a (110)-oriented Ti2V2Ir surface [I4/mmm] (d_slab = 8.6 Å) was studied in r²SCAN, where its mean NN distance equals 2.512 Å, its z_max − z_min of the slab's atomic positions equals 6.602 Å and its minimum distance between any two atoms equals 2.376 Å. RuIr4Co3 [P4/mmm] was studied in PET-OMat-S (machine-learned potential), where its G_VRH equals 166.0 GPa, its VRH Young's modulus equals 408.0 GPa, its c11 equals 504.8 GPa, its c12 equals 81.39 GPa, its c13 equals 172.8 GPa and its c33 equals 393.4 GPa. Gold-site gallium in Sc2AuAg3 [P4mm] (site fraction 1/4) was studied in r²SCAN, where its lattice parameter along the a axis equals 3.531 Å, its unit-cell edge length c equals 8.880 Å, its average distance from the dopant site to its 10 nearest neighbors equals 2.902 Å and its change in cell volume per atom equals -0.164 %. Pd5Ni [P4/mmm] was studied in PBEsol, where its bulk modulus K equals 204 GPa.